At the SevenNet-0 (machine-learned potential) level, tetragonal Al2CuIr in P4/mmm shows an atomic volume of 13.7 Å^3/atom.

At the DFT (PBE) level, ZrTiMn in Imma shows an atomic volume of 16.5 Å^3/atom.

According to DFT (PBEsol), hexagonal BN ((0001) in-plane biaxial strain of +2%) has a calculated Eg of 3.29 eV. Measurements on unstrained BN (hexagonal, P63/mmc) find a band gap of 5.9 eV.

At the GFN1-xTB (tight binding) level, trigonal ordered Ga0.5Al0.5P in P3m1 shows a Hill-averaged shear modulus GH of 38.07 GPa, a Young's modulus E in the Hill approximation of 96.45 GPa, an elastic modulus C11 of 124.4 GPa, an elastic modulus C12 of 47.39 GPa, an elastic modulus C13 of 32.82 GPa and an elastic modulus C33 of 145.5 GPa.

According to PBE+D3(BJ), 1T-NbS2 in P-3m1 has an atomic volume of 18.3 Å^3/atom.

At the PET-OMat-S (machine-learned potential) level, tetragonal ZrTaCN in P4/mmm shows an incompressibility of 272 GPa.

According to DFT (PBEsol), GaAl3N4 in Cc has a density ρ of 4.014 g/cm3, a mean distance to the closest neighbouring atom of 1.896 Å, a lattice parameter a of 6.257 Å, a cell parameter along the b axis of 10.84 Å, a c-axis length of 5.933 Å and a ∠(a, c) of the conventional cell of 121.8 deg.

At the DFT (PBE) level, NaNbOH3 in P-1 (at 6 GPa) shows an electronic density of states near the Fermi level (within about 0.4 eV) of 0.229 states/eV per atom.